DFT results

Formula, Symmetry, System, expt., Method, Remark, Result
Co3CuAl4, P3m1, -, -, HISS, -, average DOS within approximately ±0.2 eV of the Fermi level 0.251 states/eV per atom; spin polarization ratio near the Fermi energy 20.22 %; largest single-site spin moment (m_max) 2.122 Bohr magnetons
PbFe2ZrO6, "R32, rhombohedral", -, -, HSE06, -, calculated Eg 1.89 eV
Cd4MgZnSe4Te2, Pmm2, at 3 GPa, -, LAK, -, calculated Eg 1.58 eV
YCo3, R-3m, +0.8% uniaxial strain along [0001], -, PBEsol, -, average lateral strain -0.269 %
CaPt2GeSi, "P4/nmm, tetragonal", -, -, MS1, -, E_f -0.89 eV atom⁻¹
KAgTlAlS4, "I-4, tetragonal", -, -, WC, -, electron effective mass m* 0.26 m0
SnCd5Se3TeS2, "Cm, monoclinic", -, -, PBEsol, -, average DOS within approximately ±0.4 eV of the Fermi level 0.109 states/eV per atom
Y2ScInO6, "R-3, rhombohedral", -, -, G0W0+BSE, -, lowest direct exciton binding energy 0.573 eV; energy of the lowest optically active exciton 5.850 eV; strong-absorption edge at α = 10 × 10⁴ cm⁻¹ 5.694 eV; reflectance at 589 nm 11.49 %; index of refraction at 589 nm 2.026
carbon dioxide, "P42/mnm, tetragonal", at 1.5 GPa, -, HSE06+D3, doubtful: two programs disagree under rVV10, relative volume change -12.36 %
gold monosulfide, "Fm-3m, cubic", -, -, vdW-DF3-opt2, -, E_f 0.05 eV atom⁻¹
SrCu, "I4/mmm, tetragonal", -, -, PBEsol, -, E_f 0.04 eV atom⁻¹
Er2CCl2, "P-3m1, trigonal", -, -, rVV10, -, magnetic moment 1.20 Bohr magnetons per atom
RhSbS, "Pmn21, orthorhombic", -1.5% uniaxial strain along [100], -, MACE-MPA-0 (machine-learned potential), -, V/N 19.5 Å^3/atom
Sc4AuCu2Zn, R-3m, -, -, HSE06, -, E_f -0.47 eV atom⁻¹
CeAuGe, "P63mc, hexagonal", -1.6% biaxial strain in the (11-20) plane, -, PBEsol, "doubtful: the average over energy may be far from the value at the Fermi level itself, and can even change the other way", average DOS within approximately ±0.2 eV of the Fermi level 2.644 states/eV per atom
SrI2, R-3m, -, -, HSE06+D3, -, bulk modulus B0 8 GPa
SiSeO, "P31, trigonal", -, -, PBEsol, -, V/N 19.3 Å^3/atom
chalcopyrite silver aluminum selenide, "I-42d, tetragonal", +1.6% uniaxial strain along [110], "unstrained AgAlSe2 (chalcopyrite, I-42d): band gap = 2.55 eV", r2SCAN0, -, calculated minimum direct energy gap 3.271 eV; median of the energy distribution of optical transitions 7.571 eV
NpGa3, "P4/mmm, tetragonal", +0.75% uniaxial strain along [110], -, PBEsol, not the ground state, a-axis lattice constant 4.195 Å; c-axis length 4.206 Å; density ρ 10.01 g/cc; mean nearest-neighbour (NN) spacing 2.954 Å; d_min(Np–first shell) 2.954 Å; maximum first-shell bond length around neptunium 2.979 Å
C18H12N4, "P-1, triclinic", "+3% biaxial strain in the (001) plane, other dimensions held", -, HSE06+D3, doubtful, electron effective mass m* 1.61 m0
ThMn12-type LaFe12, -, -, -, PBEsol, -, magnetic moment 1.82 Bohr magnetons per atom
SrIrRhO6, "P-31m, trigonal", -, -, PBEsol, -, average DOS within approximately ±0.4 eV of the Fermi level 0.738 states/eV per atom; spin polarization ratio near the Fermi energy 2.63 %; largest single-site spin moment (m_max) 0.372 Bohr magnetons
HfO2, Pca21, +2.25% shear strain between [010] and [001], -, r2SCAN, -, total energy per atom referenced to zero strain 1.711 meV atom⁻¹; tangential stress 2.187 GPa
Y4AuAsSe2, "P-1, triclinic", -, -, PET-OMAD-S (machine-learned potential), -, V/N 23.7 Å^3/atom